Calculated properties

chalcopyrite CdSnP2 was studied in G₀W₀@r2SCAN (with r2SCAN's spin-orbit coupling added), where its calculated least direct gap by G0W0 with spin-orbit coupling equals 1.10 eV and its calculated excess of the least direct gap over the band gap by G0W0 with spin-orbit coupling equals 0.00 eV. langasite-type Ba3Ga3TaSi2O14 was studied in G₀W₀@r2SCAN (with r2SCAN's spin-orbit coupling added), where its calculated least direct gap by G0W0 with spin-orbit coupling equals 6.54 eV and its calculated excess of the least direct gap over the band gap by G0W0 with spin-orbit coupling equals 0.10 eV. Within G₀W₀@r2SCAN (with r2SCAN's spin-orbit coupling added), MgSb2O4 [P42/mbc] is found to have a calculated least direct gap by G0W0 with spin-orbit coupling of 4.23 eV and a calculated excess of the least direct gap over the band gap by G0W0 with spin-orbit coupling of 0.00 eV. Within G₀W₀@r2SCAN (with r2SCAN's spin-orbit coupling added), K2SnTe2 [Cmc21] is found to have a calculated least direct gap by G0W0 with spin-orbit coupling of 2.11 eV and a calculated excess of the least direct gap over the band gap by G0W0 with spin-orbit coupling of 0.05 eV.